Within HSE06 hybrid DFT, Pb4S3 (R-3m) is found to have a ΔH_f of -0.33 eV per atom.